First-principles data

magnesium cadmium selenide (MgCdSe2) (P-4m2, tetragonal) | r²SCAN | 300 K energy gap at the r²SCAN+rVV10 level 1.80 eV